Relaxed structures from a DFT study of these cases:
- a 2-atom Zn cluster on bare rutile TiO2(110)
- a single Zn adatom on bare rutile TiO2(110)
- a 3-atom Zn cluster on bare rutile TiO2(110)
- a 4-atom Zn cluster on bare rutile TiO2(110)
- a 5-atom Zn cluster on bare rutile TiO2(110)
- a 6-atom Zn cluster on bare rutile TiO2(110)

They can include metastable forms and reference structures, such as a clean host or a free molecule. Learned potentials proposed many of the starting structures, and made any amorphous part.

A slab (H12O78Ti36Zn2, net moment 1.5 μB), relaxed in r2SCAN+rVV10 with the first 54 atoms held:
128
Lattice="10.9719 0 0 3.3121 10.4601 0 0 0 28.6" pbc="T T F"
H 0.693 0.504 2
H 3.074 2.247 2
H 5.455 3.991 2
H 7.836 5.734 2
H 10.216 7.477 2
H 12.597 9.221 2
H 6.2 1.511 2.433
O 2.484 1.582 2.391
O 4.865 3.325 2.391
H 8.581 3.255 2.433
H 10.962 4.998 2.433
O 7.245 5.068 2.391
H 2.371 6.741 2.433
O 9.626 6.812 2.391
H 4.751 8.485 2.433
O 12.007 8.555 2.391
H 7.132 10.228 2.433
O 3.415 10.298 2.391
O 6.676 0.872 3.001
O 9.057 2.615 3.001
O 11.438 4.358 3.001
O 2.846 6.102 3.001
O 5.227 7.845 3.001
O 7.608 9.588 3.001
Ti 0 0 4.27
Ti 5.486 0 4.27
O 9.032 0.152 4.27
O 4.321 1.591 4.27
Ti 2.381 1.743 4.27
Ti 7.867 1.743 4.27
O 11.413 1.895 4.27
O 6.701 3.335 4.27
Ti 4.761 3.487 4.27
Ti 10.247 3.487 4.27
O 2.821 3.639 4.27
O 9.082 5.078 4.27
Ti 1.656 5.23 4.27
Ti 7.142 5.23 4.27
O 5.202 5.382 4.27
O 11.463 6.822 4.27
Ti 4.037 6.973 4.27
Ti 9.523 6.973 4.27
O 7.583 7.125 4.27
O 2.871 8.565 4.27
Ti 6.417 8.717 4.27
Ti 11.903 8.717 4.27
O 9.964 8.869 4.27
O 5.252 10.308 4.27
O 6.676 0.872 5.538
O 9.057 2.615 5.538
O 11.438 4.358 5.538
O 2.846 6.102 5.538
O 5.227 7.845 5.538
O 7.608 9.588 5.538
O 2.403 1.722 6.307
O 4.79 3.47 6.307
O 7.163 5.214 6.308
O 9.543 6.961 6.307
O 11.924 8.705 6.307
O 3.336 10.447 6.308
Ti 1.214 0.855 7.469
O 11.031 2.438 7.548
Ti 3.585 2.613 7.461
O 2.434 4.178 7.528
Ti 5.977 4.342 7.47
O 4.81 5.917 7.546
Ti 8.34 6.105 7.465
Ti 10.724 7.847 7.467
Ti 13.103 9.595 7.465
O 8.65 0.696 7.563
O 4.74 1.029 7.579
O 7.124 2.775 7.587
Ti 11.44 4.344 7.565
O 9.509 4.52 7.564
Ti 2.871 6.104 7.56
O 11.88 6.262 7.563
O 7.19 7.661 7.563
O 3.285 7.997 7.563
O 9.576 9.409 7.557
O 5.668 9.743 7.586
Ti 6.687 0.865 7.677
Ti 9.078 2.606 7.707
Ti 5.24 7.83 7.706
Ti 7.621 9.583 7.677
O 2.395 1.749 8.854
O 4.765 3.485 8.854
O 7.162 5.218 8.859
O 9.526 6.976 8.852
O 11.913 8.724 8.852
O 3.33 10.447 8.859
O 6.711 0.847 9.55
O 11.46 4.328 9.517
O 2.879 6.08 9.515
O 7.631 9.555 9.55
O 9.106 2.609 9.563
O 5.228 7.803 9.563
Ti 2.405 1.718 10.638
Ti 4.79 3.466 10.638
Ti 7.181 5.192 10.646
Ti 9.501 6.98 10.637
Ti 11.915 8.749 10.637
Ti 3.348 10.421 10.646
Ti 12.566 5.333 10.677
O 11.45 6.852 10.916
O 9.096 0.108 10.984
O 4.317 1.609 10.976
Ti 7.89 1.728 11.023
O 11.475 1.829 11.001
O 6.7 3.348 10.974
O 2.878 3.575 11.035
O 9.099 5.111 10.985
O 5.259 5.311 11.002
O 7.618 7.06 10.984
O 2.847 8.568 10.985
Ti 6.439 8.7 11.022
O 10.018 8.807 11.011
O 5.252 10.322 10.972
Ti 8.817 10.449 11.014
Ti 10.293 3.459 11.055
Ti 4.064 6.934 11.053
O 6.703 0.859 12.088
O 9.094 2.612 12.105
O 11.566 4.348 12.082
O 2.828 5.987 12.077
O 5.231 7.818 12.105
O 7.624 9.568 12.088
Zn 2.341 4.301 13.084
Zn 3.389 3.161 14.958

A slab (H12O78Ti36Zn2, net moment 1.5 μB), relaxed in r2SCAN+rVV10 with the first 54 atoms held:
128
Lattice="10.9719 0 0 3.3121 10.4601 0 0 0 28.6" pbc="T T F"
H 0.693 0.504 2
H 3.074 2.247 2
H 5.455 3.991 2
H 7.836 5.734 2
H 10.216 7.477 2
H 12.597 9.221 2
H 6.2 1.511 2.433
O 2.484 1.582 2.391
O 4.865 3.325 2.391
H 8.581 3.255 2.433
H 10.962 4.998 2.433
O 7.245 5.068 2.391
H 2.371 6.741 2.433
O 9.626 6.812 2.391
H 4.751 8.485 2.433
O 12.007 8.555 2.391
H 7.132 10.228 2.433
O 3.415 10.298 2.391
O 6.676 0.872 3.001
O 9.057 2.615 3.001
O 11.438 4.358 3.001
O 2.846 6.102 3.001
O 5.227 7.845 3.001
O 7.608 9.588 3.001
Ti 0 0 4.27
Ti 5.486 0 4.27
O 9.032 0.152 4.27
O 4.321 1.591 4.27
Ti 2.381 1.743 4.27
Ti 7.867 1.743 4.27
O 11.413 1.895 4.27
O 6.701 3.335 4.27
Ti 4.761 3.487 4.27
Ti 10.247 3.487 4.27
O 2.821 3.639 4.27
O 9.082 5.078 4.27
Ti 1.656 5.23 4.27
Ti 7.142 5.23 4.27
O 5.202 5.382 4.27
O 11.463 6.822 4.27
Ti 4.037 6.973 4.27
Ti 9.523 6.973 4.27
O 7.583 7.125 4.27
O 2.871 8.565 4.27
Ti 6.417 8.717 4.27
Ti 11.903 8.717 4.27
O 9.964 8.869 4.27
O 5.252 10.308 4.27
O 6.676 0.872 5.538
O 9.057 2.615 5.538
O 11.438 4.358 5.538
O 2.846 6.102 5.538
O 5.227 7.845 5.538
O 7.608 9.588 5.538
O 2.404 1.721 6.308
O 4.791 3.469 6.308
O 7.162 5.213 6.309
O 9.543 6.962 6.307
O 11.924 8.705 6.308
O 3.337 10.447 6.309
Ti 1.218 0.85 7.471
O 11.03 2.438 7.548
Ti 3.599 2.595 7.463
O 2.433 4.179 7.529
Ti 5.98 4.338 7.471
O 4.81 5.918 7.547
Ti 8.346 6.097 7.466
Ti 10.735 7.833 7.468
Ti 13.11 9.586 7.466
O 8.65 0.697 7.564
O 4.74 1.029 7.582
O 7.125 2.774 7.588
Ti 11.448 4.333 7.564
O 9.509 4.52 7.565
Ti 2.877 6.091 7.564
O 11.88 6.261 7.565
O 7.188 7.661 7.564
O 3.284 7.996 7.565
O 9.575 9.409 7.557
O 5.669 9.742 7.588
Ti 6.696 0.854 7.679
Ti 9.075 2.606 7.707
Ti 5.24 7.832 7.707
Ti 7.628 9.571 7.679
O 2.395 1.75 8.856
O 4.764 3.485 8.856
O 7.162 5.217 8.861
O 9.525 6.976 8.854
O 11.914 8.724 8.854
O 3.331 10.446 8.861
O 11.46 4.327 9.517
O 2.88 6.079 9.516
O 6.711 0.847 9.551
O 9.106 2.611 9.565
O 5.226 7.804 9.565
O 7.631 9.554 9.551
Ti 2.404 1.719 10.64
Ti 4.79 3.466 10.64
Ti 7.181 5.191 10.647
Ti 9.499 6.982 10.638
Ti 11.914 8.75 10.638
Ti 3.349 10.42 10.647
Ti 12.563 5.331 10.677
O 11.45 6.851 10.916
O 9.095 0.107 10.987
O 4.317 1.608 10.979
Ti 7.889 1.727 11.023
O 11.475 1.829 11.004
O 6.699 3.347 10.975
O 2.878 3.574 11.045
O 9.098 5.111 10.987
O 5.258 5.311 11.004
O 7.618 7.06 10.987
O 2.847 8.568 10.987
Ti 6.439 8.7 11.023
O 10.017 8.807 11.013
O 5.252 10.322 10.975
Ti 8.815 10.451 11.016
Ti 10.29 3.457 11.054
Ti 4.065 6.933 11.054
O 6.703 0.858 12.089
O 9.093 2.611 12.106
O 11.563 4.351 12.08
O 2.826 5.988 12.08
O 5.231 7.817 12.106
O 7.625 9.567 12.089
Zn 2.334 4.317 13.091
Zn 3.158 3.174 15.067

A slab (H12O78Ti36Zn2, net moment 0.8 μB), relaxed in PBEsol with the first 54 atoms held:
128
Lattice="10.9719 0 0 3.3121 10.4601 0 0 0 28.6" pbc="T T F"
H 0.693 0.504 2
H 3.074 2.247 2
H 5.455 3.991 2
H 7.836 5.734 2
H 10.216 7.477 2
H 12.597 9.221 2
H 6.2 1.511 2.433
O 2.484 1.582 2.391
O 4.865 3.325 2.391
H 8.581 3.255 2.433
H 10.962 4.998 2.433
O 7.245 5.068 2.391
H 2.371 6.741 2.433
O 9.626 6.812 2.391
H 4.751 8.485 2.433
O 12.007 8.555 2.391
H 7.132 10.228 2.433
O 3.415 10.298 2.391
O 6.676 0.872 3.001
O 9.057 2.615 3.001
O 11.438 4.358 3.001
O 2.846 6.102 3.001
O 5.227 7.845 3.001
O 7.608 9.588 3.001
Ti 0 0 4.27
Ti 5.486 0 4.27
O 9.032 0.152 4.27
O 4.321 1.591 4.27
Ti 2.381 1.743 4.27
Ti 7.867 1.743 4.27
O 11.413 1.895 4.27
O 6.701 3.335 4.27
Ti 4.761 3.487 4.27
Ti 10.247 3.487 4.27
O 2.821 3.639 4.27
O 9.082 5.078 4.27
Ti 1.656 5.23 4.27
Ti 7.142 5.23 4.27
O 5.202 5.382 4.27
O 11.463 6.822 4.27
Ti 4.037 6.973 4.27
Ti 9.523 6.973 4.27
O 7.583 7.125 4.27
O 2.871 8.565 4.27
Ti 6.417 8.717 4.27
Ti 11.903 8.717 4.27
O 9.964 8.869 4.27
O 5.252 10.308 4.27
O 6.676 0.872 5.538
O 9.057 2.615 5.538
O 11.438 4.358 5.538
O 2.846 6.102 5.538
O 5.227 7.845 5.538
O 7.608 9.588 5.538
O 2.403 1.729 6.318
O 4.78 3.47 6.319
O 7.136 5.193 6.299
O 9.547 6.957 6.275
O 11.955 8.723 6.299
O 3.337 10.448 6.319
Ti 8.339 6.081 7.408
Ti 10.748 7.845 7.409
Ti 1.215 0.864 7.478
Ti 3.587 2.601 7.478
Ti 5.957 4.337 7.488
O 7.193 7.662 7.544
O 9.579 9.41 7.544
Ti 13.129 9.588 7.488
O 8.646 0.697 7.574
Ti 6.691 0.855 7.631
O 4.745 1.027 7.576
O 11.021 2.435 7.561
Ti 9.074 2.607 7.632
O 7.12 2.766 7.589
O 2.435 4.183 7.561
O 9.499 4.514 7.561
O 4.809 5.922 7.574
Ti 2.858 6.09 7.63
O 11.885 6.261 7.561
Ti 5.247 7.832 7.633
O 3.297 8.001 7.589
O 5.672 9.741 7.576
Ti 11.455 4.344 7.677
Ti 7.623 9.577 7.677
O 9.537 6.969 8.746
O 7.166 5.229 8.839
O 11.911 8.704 8.839
O 0.026 0 8.875
O 2.397 1.736 8.872
O 4.767 3.471 8.875
O 6.679 0.831 9.567
O 9.098 2.617 9.568
O 11.474 4.318 9.562
O 2.842 6.071 9.567
O 5.275 7.838 9.568
O 7.615 9.589 9.562
Ti 9.544 6.957 10.498
Ti 7.148 5.205 10.619
Ti 11.938 8.713 10.62
Ti 2.401 1.729 10.661
Ti 4.785 3.475 10.664
Ti 3.329 10.443 10.664
Ti 5.524 0.047 10.961
O 9.083 0.105 10.991
O 4.306 1.594 11.036
Ti 7.888 1.729 11.012
O 11.469 1.86 11.044
O 6.692 3.35 10.982
Ti 10.254 3.409 10.962
O 2.85 3.584 11.043
O 9.083 5.112 10.964
Ti 1.743 5.211 10.96
O 5.244 5.328 10.991
O 11.442 6.84 10.964
Ti 4.059 6.958 11.012
O 7.646 7.075 10.975
O 2.872 8.587 10.982
Ti 6.375 8.706 10.963
O 10.005 8.802 10.976
O 5.266 10.332 11.036
O 6.701 0.838 12.091
O 9.071 2.623 12.091
O 2.847 6.099 12.09
O 5.265 7.82 12.091
O 11.34 4.504 12.179
O 7.745 9.413 12.181
Zn 10.281 5.951 12.877
Zn 8.807 7.964 12.874

A slab (H12O78Ti36Zn2, net moment 0.8 μB), relaxed in rev-vdW-DF2 with the first 54 atoms held:
128
Lattice="10.9719 0 0 3.3121 10.4601 0 0 0 28.6" pbc="T T F"
H 0.693 0.504 2
H 3.074 2.247 2
H 5.455 3.991 2
H 7.836 5.734 2
H 10.216 7.477 2
H 12.597 9.221 2
H 6.2 1.511 2.433
O 2.484 1.582 2.391
O 4.865 3.325 2.391
H 8.581 3.255 2.433
H 10.962 4.998 2.433
O 7.245 5.068 2.391
H 2.371 6.741 2.433
O 9.626 6.812 2.391
H 4.751 8.485 2.433
O 12.007 8.555 2.391
H 7.132 10.228 2.433
O 3.415 10.298 2.391
O 6.676 0.872 3.001
O 9.057 2.615 3.001
O 11.438 4.358 3.001
O 2.846 6.102 3.001
O 5.227 7.845 3.001
O 7.608 9.588 3.001
Ti 0 0 4.27
Ti 5.486 0 4.27
O 9.032 0.152 4.27
O 4.321 1.591 4.27
Ti 2.381 1.743 4.27
Ti 7.867 1.743 4.27
O 11.413 1.895 4.27
O 6.701 3.335 4.27
Ti 4.761 3.487 4.27
Ti 10.247 3.487 4.27
O 2.821 3.639 4.27
O 9.082 5.078 4.27
Ti 1.656 5.23 4.27
Ti 7.142 5.23 4.27
O 5.202 5.382 4.27
O 11.463 6.822 4.27
Ti 4.037 6.973 4.27
Ti 9.523 6.973 4.27
O 7.583 7.125 4.27
O 2.871 8.565 4.27
Ti 6.417 8.717 4.27
Ti 11.903 8.717 4.27
O 9.964 8.869 4.27
O 5.252 10.308 4.27
O 6.676 0.872 5.538
O 9.057 2.615 5.538
O 11.438 4.358 5.538
O 2.846 6.102 5.538
O 5.227 7.845 5.538
O 7.608 9.588 5.538
O 2.401 1.732 6.33
O 4.778 3.473 6.331
O 7.136 5.198 6.311
O 9.544 6.961 6.289
O 11.951 8.725 6.31
O 3.336 10.451 6.331
Ti 8.326 6.1 7.432
Ti 10.735 7.863 7.432
Ti 1.202 0.883 7.499
Ti 3.574 2.62 7.499
Ti 5.944 4.357 7.507
Ti 13.115 9.608 7.507
O 8.644 0.7 7.597
O 4.742 1.031 7.6
O 11.02 2.439 7.586
O 7.117 2.77 7.612
O 2.432 4.185 7.585
O 9.497 4.517 7.585
O 4.808 5.925 7.597
O 11.883 6.264 7.585
O 7.191 7.666 7.568
O 3.294 8.005 7.612
O 9.577 9.413 7.568
O 5.67 9.745 7.6
Ti 6.681 0.87 7.667
Ti 9.063 2.622 7.669
Ti 11.445 4.358 7.709
Ti 2.848 6.105 7.667
Ti 5.237 7.847 7.669
Ti 7.614 9.59 7.708
O 9.536 6.97 8.787
O 0.023 0.003 8.91
O 2.394 1.739 8.907
O 4.765 3.475 8.91
O 7.163 5.231 8.875
O 11.91 8.707 8.875
O 6.678 0.838 9.609
O 9.09 2.622 9.61
O 11.466 4.331 9.605
O 2.84 6.08 9.609
O 5.269 7.841 9.61
O 7.614 9.59 9.604
Ti 9.541 6.961 10.546
Ti 2.398 1.733 10.704
Ti 4.781 3.478 10.706
Ti 7.146 5.21 10.662
Ti 11.934 8.716 10.662
Ti 3.328 10.448 10.706
Ti 5.523 0.046 11.016
O 9.078 0.111 11.042
O 6.691 3.353 11.033
Ti 10.25 3.419 11.018
O 9.081 5.115 11.018
Ti 1.735 5.219 11.017
O 5.24 5.335 11.042
O 11.44 6.842 11.018
O 7.643 7.082 11.025
O 2.87 8.589 11.033
Ti 6.378 8.707 11.018
O 9.999 8.807 11.026
O 4.306 1.597 11.084
Ti 7.886 1.732 11.074
O 11.464 1.867 11.093
O 2.845 3.591 11.093
Ti 4.056 6.962 11.074
O 5.264 10.333 11.084
O 6.698 0.837 12.161
O 9.07 2.629 12.162
O 11.34 4.505 12.248
O 2.842 6.103 12.161
O 5.266 7.824 12.162
O 7.74 9.42 12.248
Zn 10.283 5.951 13.008
Zn 8.801 7.976 13.005

A slab (H12O78Ti36Zn2, net moment 1.1 μB), relaxed in PBEsol with the first 54 atoms held:
128
Lattice="10.9719 0 0 3.3121 10.4601 0 0 0 28.6" pbc="T T F"
H 0.693 0.504 2
H 3.074 2.247 2
H 5.455 3.991 2
H 7.836 5.734 2
H 10.216 7.477 2
H 12.597 9.221 2
H 6.2 1.511 2.433
O 2.484 1.582 2.391
O 4.865 3.325 2.391
H 8.581 3.255 2.433
H 10.962 4.998 2.433
O 7.245 5.068 2.391
H 2.371 6.741 2.433
O 9.626 6.812 2.391
H 4.751 8.485 2.433
O 12.007 8.555 2.391
H 7.132 10.228 2.433
O 3.415 10.298 2.391
O 6.676 0.872 3.001
O 9.057 2.615 3.001
O 11.438 4.358 3.001
O 2.846 6.102 3.001
O 5.227 7.845 3.001
O 7.608 9.588 3.001
Ti 0 0 4.27
Ti 5.486 0 4.27
O 9.032 0.152 4.27
O 4.321 1.591 4.27
Ti 2.381 1.743 4.27
Ti 7.867 1.743 4.27
O 11.413 1.895 4.27
O 6.701 3.335 4.27
Ti 4.761 3.487 4.27
Ti 10.247 3.487 4.27
O 2.821 3.639 4.27
O 9.082 5.078 4.27
Ti 1.656 5.23 4.27
Ti 7.142 5.23 4.27
O 5.202 5.382 4.27
O 11.463 6.822 4.27
Ti 4.037 6.973 4.27
Ti 9.523 6.973 4.27
O 7.583 7.125 4.27
O 2.871 8.565 4.27
Ti 6.417 8.717 4.27
Ti 11.903 8.717 4.27
O 9.964 8.869 4.27
O 5.252 10.308 4.27
O 6.676 0.872 5.538
O 9.057 2.615 5.538
O 11.438 4.358 5.538
O 2.846 6.102 5.538
O 5.227 7.845 5.538
O 7.608 9.588 5.538
O 2.406 1.716 6.314
O 4.795 3.465 6.314
O 7.165 5.208 6.315
O 9.547 6.958 6.313
O 11.926 8.7 6.313
O 3.341 10.444 6.315
Ti 1.217 0.85 7.474
O 11.033 2.438 7.547
Ti 3.59 2.607 7.462
O 2.435 4.177 7.525
Ti 5.98 4.338 7.474
O 4.81 5.916 7.547
Ti 8.339 6.107 7.466
Ti 10.731 7.838 7.471
Ti 13.103 9.595 7.466
O 8.653 0.695 7.56
O 4.742 1.026 7.587
O 7.126 2.772 7.593
Ti 11.442 4.337 7.558
O 9.514 4.518 7.57
Ti 2.875 6.098 7.557
O 11.882 6.26 7.571
O 7.189 7.658 7.56
O 3.285 7.992 7.569
O 9.576 9.408 7.555
O 5.67 9.741 7.593
Ti 6.691 0.858 7.676
Ti 9.078 2.608 7.708
Ti 5.237 7.83 7.707
Ti 7.626 9.577 7.676
O 2.396 1.753 8.859
O 4.761 3.485 8.859
O 7.164 5.216 8.862
O 9.524 6.976 8.855
O 11.914 8.726 8.855
O 3.332 10.444 8.862
O 11.469 4.319 9.522
O 2.885 6.068 9.521
O 6.722 0.837 9.551
O 9.114 2.604 9.566
O 5.23 7.795 9.565
O 7.637 9.542 9.551
Ti 2.409 1.705 10.641
Ti 4.802 3.457 10.641
Ti 7.188 5.186 10.648
Ti 9.495 6.98 10.639
Ti 11.918 8.754 10.639
Ti 3.353 10.412 10.648
Ti 12.552 5.347 10.662
O 11.451 6.85 10.921
O 9.102 0.104 10.999
O 4.327 1.595 10.969
Ti 7.891 1.719 11.021
O 11.48 1.822 11.013
O 6.704 3.34 10.98
O 9.104 5.106 10.988
O 5.264 5.304 11.013
O 7.619 7.053 10.999
O 2.85 8.561 10.988
Ti 6.446 8.695 11.021
O 10.023 8.8 11.027
O 5.258 10.316 10.98
Ti 8.82 10.443 11.01
Ti 10.294 3.447 11.051
O 2.893 3.553 11.098
Ti 4.073 6.927 11.051
O 6.704 0.854 12.087
O 9.096 2.606 12.103
O 11.563 4.346 12.083
O 2.832 5.987 12.082
O 5.236 7.814 12.103
O 7.628 9.565 12.087
Zn 2.342 4.306 13.022
Zn 3.095 3.274 15.068

A slab (H12O78Ti36Zn2, net moment 1.2 μB), relaxed in rev-vdW-DF2 with the first 54 atoms held:
128
Lattice="10.9719 0 0 3.3121 10.4601 0 0 0 28.6" pbc="T T F"
H 0.693 0.504 2
H 3.074 2.247 2
H 5.455 3.991 2
H 7.836 5.734 2
H 10.216 7.477 2
H 12.597 9.221 2
H 6.2 1.511 2.433
O 2.484 1.582 2.391
O 4.865 3.325 2.391
H 8.581 3.255 2.433
H 10.962 4.998 2.433
O 7.245 5.068 2.391
H 2.371 6.741 2.433
O 9.626 6.812 2.391
H 4.751 8.485 2.433
O 12.007 8.555 2.391
H 7.132 10.228 2.433
O 3.415 10.298 2.391
O 6.676 0.872 3.001
O 9.057 2.615 3.001
O 11.438 4.358 3.001
O 2.846 6.102 3.001
O 5.227 7.845 3.001
O 7.608 9.588 3.001
Ti 0 0 4.27
Ti 5.486 0 4.27
O 9.032 0.152 4.27
O 4.321 1.591 4.27
Ti 2.381 1.743 4.27
Ti 7.867 1.743 4.27
O 11.413 1.895 4.27
O 6.701 3.335 4.27
Ti 4.761 3.487 4.27
Ti 10.247 3.487 4.27
O 2.821 3.639 4.27
O 9.082 5.078 4.27
Ti 1.656 5.23 4.27
Ti 7.142 5.23 4.27
O 5.202 5.382 4.27
O 11.463 6.822 4.27
Ti 4.037 6.973 4.27
Ti 9.523 6.973 4.27
O 7.583 7.125 4.27
O 2.871 8.565 4.27
Ti 6.417 8.717 4.27
Ti 11.903 8.717 4.27
O 9.964 8.869 4.27
O 5.252 10.308 4.27
O 6.676 0.872 5.538
O 9.057 2.615 5.538
O 11.438 4.358 5.538
O 2.846 6.102 5.538
O 5.227 7.845 5.538
O 7.608 9.588 5.538
O 2.405 1.718 6.324
O 4.793 3.467 6.324
O 7.165 5.211 6.326
O 9.544 6.96 6.324
O 11.925 8.703 6.324
O 3.338 10.444 6.326
Ti 1.215 0.852 7.494
Ti 3.592 2.604 7.485
O 2.434 4.179 7.547
Ti 5.979 4.341 7.494
Ti 8.341 6.105 7.49
Ti 10.727 7.843 7.492
Ti 13.104 9.593 7.49
O 8.65 0.697 7.59
O 4.74 1.029 7.611
O 11.03 2.438 7.571
O 7.125 2.774 7.619
Ti 11.443 4.338 7.58
O 9.511 4.52 7.594
O 4.81 5.918 7.571
Ti 2.873 6.098 7.579
O 11.881 6.26 7.588
O 7.189 7.661 7.59
O 3.284 7.995 7.594
O 9.575 9.409 7.582
O 5.669 9.742 7.618
Ti 6.691 0.86 7.719
Ti 7.623 9.577 7.719
Ti 9.077 2.606 7.756
Ti 5.238 7.83 7.756
O 2.393 1.753 8.891
O 4.761 3.487 8.891
O 7.161 5.22 8.896
O 9.526 6.976 8.89
O 11.914 8.724 8.89
O 3.33 10.449 8.896
O 6.713 0.843 9.599
O 9.107 2.605 9.615
O 11.467 4.319 9.561
O 2.886 6.069 9.561
O 5.231 7.801 9.614
O 7.634 9.552 9.599
Ti 2.403 1.716 10.683
Ti 4.793 3.466 10.683
Ti 7.18 5.196 10.691
Ti 12.576 5.314 10.71
Ti 9.507 6.975 10.684
Ti 11.918 8.741 10.684
Ti 3.346 10.422 10.691
O 9.094 0.106 11.049
O 4.319 1.606 11.036
O 6.701 3.343 11.031
O 9.101 5.104 11.039
O 11.457 6.842 10.97
O 7.619 7.061 11.049
O 2.853 8.563 11.039
O 5.256 10.32 11.031
Ti 7.889 1.724 11.09
O 11.474 1.831 11.063
Ti 10.289 3.458 11.122
O 2.876 3.577 11.115
O 5.257 5.313 11.063
Ti 4.064 6.934 11.122
Ti 6.442 8.699 11.09
O 10.02 8.804 11.076
Ti 8.818 10.447 11.075
O 6.701 0.856 12.166
O 9.092 2.609 12.185
O 11.553 4.353 12.157
O 2.828 5.998 12.156
O 5.234 7.818 12.184
O 7.627 9.569 12.166
Zn 2.312 4.347 13.181
Zn 3.183 3.14 15.151

A slab (H12O78Ti36Zn3, net moment 0.5 μB), relaxed in r2SCAN+rVV10 with the first 54 atoms held:
129
Lattice="10.9719 0 0 3.3121 10.4601 0 0 0 28.6" pbc="T T F"
H 0.693 0.504 2
H 3.074 2.247 2
H 5.455 3.991 2
H 7.836 5.734 2
H 10.216 7.477 2
H 12.597 9.221 2
H 6.2 1.511 2.433
O 2.484 1.582 2.391
O 4.865 3.325 2.391
H 8.581 3.255 2.433
H 10.962 4.998 2.433
O 7.245 5.068 2.391
H 2.371 6.741 2.433
O 9.626 6.812 2.391
H 4.751 8.485 2.433
O 12.007 8.555 2.391
H 7.132 10.228 2.433
O 3.415 10.298 2.391
O 6.676 0.872 3.001
O 9.057 2.615 3.001
O 11.438 4.358 3.001
O 2.846 6.102 3.001
O 5.227 7.845 3.001
O 7.608 9.588 3.001
Ti 0 0 4.27
Ti 5.486 0 4.27
O 9.032 0.152 4.27
O 4.321 1.591 4.27
Ti 2.381 1.743 4.27
Ti 7.867 1.743 4.27
O 11.413 1.895 4.27
O 6.701 3.335 4.27
Ti 4.761 3.487 4.27
Ti 10.247 3.487 4.27
O 2.821 3.639 4.27
O 9.082 5.078 4.27
Ti 1.656 5.23 4.27
Ti 7.142 5.23 4.27
O 5.202 5.382 4.27
O 11.463 6.822 4.27
Ti 4.037 6.973 4.27
Ti 9.523 6.973 4.27
O 7.583 7.125 4.27
O 2.871 8.565 4.27
Ti 6.417 8.717 4.27
Ti 11.903 8.717 4.27
O 9.964 8.869 4.27
O 5.252 10.308 4.27
O 6.676 0.872 5.538
O 9.057 2.615 5.538
O 11.438 4.358 5.538
O 2.846 6.102 5.538
O 5.227 7.845 5.538
O 7.608 9.588 5.538
O 2.4 1.734 6.312
O 4.779 3.475 6.312
O 7.162 5.221 6.312
O 9.54 6.962 6.312
O 11.916 8.702 6.307
O 3.337 10.454 6.306
O 8.64 0.697 7.55
Ti 1.212 0.868 7.469
Ti 3.588 2.609 7.472
Ti 5.966 4.355 7.473
Ti 8.348 6.095 7.472
Ti 10.725 7.835 7.469
Ti 13.108 9.585 7.457
Ti 6.676 0.858 7.56
O 4.741 1.028 7.576
O 11.019 2.441 7.569
Ti 9.079 2.617 7.559
O 7.12 2.773 7.564
O 2.429 4.186 7.566
O 9.501 4.514 7.575
O 4.811 5.926 7.553
Ti 2.846 6.088 7.56
O 11.884 6.259 7.58
O 7.189 7.671 7.566
Ti 5.249 7.847 7.559
O 3.291 8.002 7.561
O 9.572 9.416 7.57
O 5.671 9.744 7.579
Ti 11.452 4.347 7.751
Ti 7.622 9.577 7.751
O 11.916 8.711 8.842
O 3.326 10.456 8.842
O 2.395 1.739 8.867
O 4.769 3.478 8.856
O 7.16 5.229 8.856
O 9.534 6.967 8.867
O 6.672 0.86 9.544
O 9.079 2.623 9.542
O 2.858 6.069 9.544
O 5.265 7.831 9.543
O 11.454 4.345 9.605
O 7.624 9.575 9.605
Ti 4.753 3.461 10.643
Ti 7.181 5.238 10.643
Ti 11.914 8.704 10.621
Ti 3.333 10.455 10.621
Ti 2.398 1.736 10.656
Ti 7.829 1.81 10.687
Ti 4.108 6.89 10.688
Ti 9.537 6.963 10.656
O 2.864 8.587 10.949
O 9.071 0.111 10.954
O 4.323 1.616 11.01
O 11.45 1.847 11.003
O 6.688 3.365 10.956
O 2.866 3.606 11.014
O 9.069 5.092 11.01
O 5.247 5.333 10.961
O 11.458 6.851 10.998
O 7.612 7.082 11.014
O 10.01 8.827 11.003
O 5.237 10.33 10.998
Ti 10.263 3.459 11.089
Ti 1.675 5.241 11.089
Ti 6.416 8.712 11.089
Ti 8.834 10.447 11.089
O 6.791 0.87 12.112
O 9.034 2.513 12.11
O 11.453 4.35 12.149
O 2.898 6.186 12.112
O 5.142 7.829 12.111
O 7.623 9.58 12.149
Zn 8.492 0.902 13.236
Zn 3.442 7.799 13.235
Zn 13.109 9.581 14.086
